{"formula": "amorphous InGaZnO4", "case": "In atom (bonded to 5 O; 3.78 Å from the defect) at an O vacancy holding one H (charge +1; as H on metal; the missing O was bonded to 1 In, 1 Ga and 1 Zn; nearest metals Ga at 1.8 Å, Zn at 2.1 Å, In at 2.4 Å, Zn at 3.0 Å and Ga at 3.5 Å)", "xc": "r2SCAN", "remark": "not checked against measurements; a learned potential made the glass; includes a lasting rearrangement of the glass; without the cell's charged background, about 0.2 eV higher per unit of positive charge; with the core hole its sign may differ", "initial-state contribution to the In 1s binding energy shift from the average over In atoms in the defect-free film [eV]": 0.06, "In 1s binding energy shift in the initial-state approximation, relative to the same atom without the defect [eV]": 0.09}